We ran r2SCAN on intermetallic V$_{5}$Pd in #65 (at 1.5 GPa) (remark: without LO-TO splitting) and found that its highest-frequency Γ mode without LO–TO splitting is 295 cm^-1.

We ran r2SCAN on Ba2Pd3 in Immm (on the lattice of Sr2Pd3) (remark: without LO-TO splitting) and found that its highest-frequency Γ mode without LO–TO splitting is 185 cm^-1.

We ran HSE06 on FeInB$_{2}$O$_{6}$ in #148 (remark: not the ground state; without LO-TO splitting) and found that its highest-frequency Γ mode without LO–TO splitting is 1256 cm^-1.

We ran r2SCAN on GaAg$_{2}$BO$_{4}$ in #82 (+1.5% biaxial strain in the (001) plane, other dimensions held) (remark: without LO-TO splitting) and found that its highest-frequency Γ mode without LO–TO splitting is 858 cm^-1.

When ThLi$_{2}$GeSe$_{4}$ in #10 is calculated with PET-MAD-S 1.6 (machine-learned potential) (remark: without LO-TO splitting), the highest-frequency Γ mode without LO–TO splitting is 265 cm^-1.

When ScNb2Zn in P4/mmm is calculated with r2SCAN (remark: without LO-TO splitting), the highest-frequency Γ mode without LO–TO splitting is 251 cm^-1.

When BeAg2SnS4 in I-42m is calculated with PBEsol (remark: without LO-TO splitting), the highest-frequency Γ mode without LO–TO splitting is 556 cm^-1.

When BaMg5P4 in P-3m1 is calculated with PBEsol (remark: without LO-TO splitting), the highest-frequency Γ mode without LO–TO splitting is 344 cm^-1.

When AlB$_{3}$N$_{4}$ in #115 is calculated with PBEsol (remark: without LO-TO splitting), the highest-frequency Γ mode without LO–TO splitting is 1160 cm^-1.

When Cd$_{5}$SSe$_{4}$ in #160 is calculated with HSE06 (remark: without LO-TO splitting), the highest-frequency Γ mode without LO–TO splitting is 277 cm^-1.

We ran r2SCAN+D3(BJ) on the magnesium cadmium telluride Mg$_{2}$Cd$_{3}$Te$_{5}$ in #119 (remark: without LO-TO splitting) and found that its highest-frequency Γ mode without LO–TO splitting is 283 cm^-1.

We ran r2SCAN on intermetallic TaAg$_{2}$Ga$_{3}$ in #99 (on the lattice of TaAg2Al3) (remark: without LO-TO splitting) and found that its highest-frequency Γ mode without LO–TO splitting is 212 cm^-1.

We ran PET-MAD-S 1.6 (machine-learned potential) on the rubidium cesium iridium chloride Rb$_{2}$CsIrCl$_{6}$ in #87 (remark: without LO-TO splitting) and found that its highest-frequency Γ mode without LO–TO splitting is 329 cm^-1.

We ran PET-OMat-S (machine-learned potential) on the silver mercury gallium sulfide AgHg$_{2}$GaS$_{4}$ in #121 (+2% biaxial strain in the (001) plane) (remark: without LO-TO splitting) and found that its highest-frequency Γ mode without LO–TO splitting is 307 cm^-1.

When the indium aluminum phosphide In$_{5}$AlP$_{6}$ in #156 (on the lattice of In5AlAs6) is calculated with r2SCAN (remark: without LO-TO splitting), the highest-frequency Γ mode without LO–TO splitting is 390 cm^-1.

We ran HSE06 on the barium tantalum phosphide BaTaP$_{2}$ in #166 (remark: without LO-TO splitting) and found that its highest-frequency Γ mode without LO–TO splitting is 363 cm^-1.